DFT results

compound & case & method & remark & Fermi contact term for ⁶⁹Ga [MHz] & axial hyperfine coupling constant b of ⁶⁹Ga (with A∥ = a + 2b) [MHz] \\
\hline
GaAs & vanadium substituting for Ga, charge -1, spin 3/2, about C3v symmetry, nucleus: Ga with 4 As at 2.42 to 2.46 Å, 4.15 Å from the atom with the most spin, mean of 3 alike & PBEsol on HSE06 geometries & the isotropic part lacks core polarization & 104 & 0.77 \\